Simulation summary

crystal, space group, system, method, volume per atom [Å3/atom]
ordered Sn0.5Ge0.25Si0.25, "P-4m2, no. 115", at 1.5 GPa, PBE+D3, 28